monoclinic Sn2AgAu (P2_1/m) by r2SCAN+SOC → density of states within about 0.2 eV of the Fermi level 0.406 states/eV per atom
triclinic Al3CaGe (P1) by PBEsol → lattice constant a 4.149 Å, lattice constant b 4.366 Å, lattice constant c 6.270 Å
tetragonal BiLa2O2 (I4/mmm), Ta_{Bi} center, 1/5 substitution by r2SCAN+SOC → density of states within about 0.4 eV of the Fermi level 0.350 states/eV per atom
tetragonal Pd3MgSr2Ge4 (P-4m2), Mg_{Pd}^0 center (5-fold site), simulation box of 30 atoms by HISS → density of states within about 0.4 eV of the Fermi level 0.368 states/eV per atom
monoclinic Cu5Mg (C2/m) by r2SCAN+D3(BJ)-ATM (remark: doubtful: it includes the strain energy of another functional's geometry) → energy of formation -0.02 eV per atom
tetragonal Mn5Si (P4/mmm) by MACE-MPA-0 (machine-learned potential) → volume 10.8 Å³ per atom
monoclinic Zn3CdS3Te (Cm), V_{Zn}^0 center (site 1 of 3), relative to the pure elements, supercell of 32 atoms by HSE06 (remark: doubtful: it includes the strain energy of another functional's geometry) → defect formation energy 3.43 eV
orthorhombic ZnCdO2(100) surface (Pna2_1), t_film = 5.9 Å by HSE06 → surface energy 0.78 J/m²
trigonal AlPd3Sc2 (P-3m1), Sc_{Pd}^0 center (next to 3 Al, 6 Pd and 5 Sc), relative to the pure elements, supercell of 48 atoms by r2SCAN+SOC (remark: doubtful: it includes the strain energy of another functional's geometry) → defect formation energy 2.14 eV
TiAl2 (Cmmm), In substituting for Ti, 1 in 12 by vdW-DF → density of states within about 0.4 eV of the Fermi level 0.511 states/eV per atom
orthorhombic Au2SrSiSe4(010) surface (I222), t_film = 11.6 Å by GW (G0W0 from PBEsol) → calculated smallest direct gap 2.645 eV
rhombohedral RhIr2RuLa6 (R3), Hf_{La} center (site 2 of 2), 1/18 substitution by r2SCAN → density of states within about 0.4 eV of the Fermi level 0.555 states/eV per atom
cubic Ga3InP4 (Pm-3m) by BEEF-vdW → density of states within about 0.4 eV of the Fermi level 0.487 states/eV per atom
InGa3S4 (R3m), Zn substituting for Ga (site 1 of 3), 1 in 12 by HSE06+D3(BJ) (remark: doubtful: it includes the strain energy of another functional's geometry) → substitution energy 1.20 eV
monoclinic BiOsSe(010) surface (P2_1/c), t_film = 6.4 Å by PBEsol → surface energy 1.05 J/m²
monoclinic Al4Au2PtAg (P2_1) by MS1 (remark: doubtful: it includes the strain energy of another functional's geometry) → energy of mixing from AgAuAl2 and PtAuAl2 in the P-1 structure -8.505 meV/atom
monoclinic Al3W (C2/m), V_{Al}^0 center (site 1 of 6), supercell size: 32 atoms, chemical potential limit: W-rich by PET-OMAD-S (machine-learned potential) (remark: doubtful: the cell isn't fully relaxed) → defect formation energy 1.72 eV
CuNiCo6Al4 (I4/mmm) by PBEsol+DMFT → largest lasting moment of a d shell in the paramagnet 0.431 μB, largest instantaneous moment of a d shell 1.434 μB, mass enhancement of the quasiparticles 1.887
ScAuZnAl (F-43m) by optB88-vdW → density of states within about 0.2 eV of the Fermi level 0.303 states/eV per atom, mean Fermi velocity 7.934 10⁵ m/s
Y2Co2Sn (P2/m) by PBEsol → density of states within about 0.4 eV of the Fermi level 0.888 states/eV per atom, spin polarisation near the Fermi level -20.45 %, largest spin moment on one atom 0.797 μB
CuO2Br (R-3m), (11-20) surface, 7.9 Å film by HSE06 → calculated band gap 0.00 eV
orthorhombic BiSrAs(001) surface (Cmcm), t_film = 4.3 Å by SG4 (remark: doubtful: it includes the strain energy of another functional's geometry) → surface energy 0.52 J/m²
Ba3Ti2PbO9 (Amm2), neutral O interstitial, 30-atom cell, from the pure elements by HSE06 (remark: doubtful: it includes the strain energy of another functional's geometry) → defect formation energy 3.18 eV
trigonal VHf6As2 (P31m) by r2SCAN → density of states within about 0.4 eV of the Fermi level 0.709 states/eV per atom
monoclinic AlGa2InP3N (Cm) by r2SCAN → volume 18.8 Å³ per atom
Au4In10Bi (P-1), neutral Bi-on-Au antisite (site 2 of 2), 30-atom cell, from the pure elements by r2SCAN → defect formation energy 1.67 eV
Al4GaP2As3 (Cm) by r2SCAN → hole mass (harmonic mean over directions) 0.369 m_e, energy of mixing from Al5P2As3 and Ga5P2As3 in the Imm2 structure 0.33 meV/atom
rhombohedral Sb3Te2(10-11) surface (R-3m), t_film = 10.9 Å by HSE12 (remark: doubtful: it includes the strain energy of another functional's geometry) → surface energy 0.21 J/m²
La2Ru5Si4 (Fmmm), Au substituting for Ru (site 2 of 3), 20% Au by HSE06 → density of states within about 0.4 eV of the Fermi level 0.341 states/eV per atom
Mn2CoAl (F-43m), Pb substituting for Al, 1 in 8 by HSE06 (remark: doubtful: the moment doesn't fit the electron count, so bands are partly filled on this k-mesh) → calculated gap between filled and empty levels 0.000 eV, net spin moment of the cell 65.75 μB, largest spin moment on one atom 3.786 μB
rhombohedral Ni2Co3Fe2(11-20) surface (R3m), t_film = 3.7 Å by PBEsol → work function 4.43 eV
monoclinic Ni4Ti7Sc (Cm), two solute atoms far from each other by r2SCAN → density of states within about 0.4 eV of the Fermi level 1.130 states/eV per atom, interaction energy of the pair (negative for attraction) -0.265 eV